First-principles data

At the r2SCAN+U level, Co₄TeO₈ (P1̄) shows a shortest Co–O bond length of 1.88 angstrom and a shortest Te–O bond length of 1.92 angstrom.
According to r²SCAN, Ca₂CuAu₃ (Fmmm) has a shortest Cu–Au bond length of 2.51 angstrom and a shortest Ca–Au bond length of 3.15 angstrom.
At the r2SCAN+rVV10 level, Gd₂SiBr₂ (P3̄m1) shows a shortest Gd–Si bond length of 2.89 angstrom and a shortest Gd–Br bond length of 2.97 angstrom.
According to r2SCAN+U, CaMnIn₄O₈ (R3m) has a shortest In–O bond length of 2.11 angstrom, a shortest Mn–O bond length of 2.16 angstrom and a shortest Ca–O bond length of 2.19 angstrom.
According to r2SCAN+rVV10, BaSrHgAs₂ (Cmc2₁) has a shortest Hg–As bond length of 2.72 angstrom, a shortest Sr–As bond length of 3.06 angstrom and a shortest Ba–As bond length of 3.24 angstrom.
At the r2SCAN+U level, MnPd₂F₈ (C2/c) shows a shortest Mn–F bond length of 1.81 angstrom and a shortest Pd–F bond length of 1.94 angstrom.
At the r2SCAN+U level, Na₂BiCrF₈ (Cmmm) shows a shortest Cr–F bond length of 1.88 angstrom, a shortest Bi–F bond length of 2.20 angstrom and a shortest Na–F bond length of 2.27 angstrom.
At the r²SCAN level, CaMg₃Ga₂ (C2/m) shows a nearest-neighbour spacing d(Ga–Ga) of 2.41 angstrom, a shortest Mg–Ga bond length of 2.69 angstrom and a shortest Ca–Ga bond length of 3.28 angstrom.